Formula & System & Functional & Remark & Result \\
\hline
the reaction NH3* + Cl* → NH2* + HCl* on Ir(111) precovered with 7.8 Cl per nm² & 1.03 nm² cell & rev-vdW-DF2 & the barrier may be too high, as the path starts above the reactants' lowest state; the layer rearranges into a higher form than its reference, and a lower one may exist; the search may have missed a lower arrangement of the layer & nitrogen-hydrogen distance in the activated complex (bond being broken) 2.52 Å; d(H–Cl) at the transition state for the incipient bond 1.30 Å; transition-state imaginary-mode wavenumber with immobile slab atoms, sign dropped 213 cm⁻¹; Q$_{ads}$^TS (Bader, net) -0.11 e; E$_{ZPE}$(TS) − E$_{ZPE}$(IS) -0.21 eV \\
dissociation of adsorbed N$_{2}$H$_{4}$ into adsorbed NH$_{2}$NH and H on the Rh(211) surface precovered with 1.7 MeCp ligands per nm² & 1.78 nm² cell & rev-vdW-DF2 & the layer has a lower arrangement that the search missed & nitrogen-hydrogen distance in the activated complex (bond being broken) 1.58 Å; transition-state imaginary-mode wavenumber with immobile slab atoms, sign dropped 920 cm⁻¹; Q$_{ads}$^TS (Bader, net) -0.06 e; E$_{ZPE}$(TS) − E$_{ZPE}$(IS) -0.25 eV \\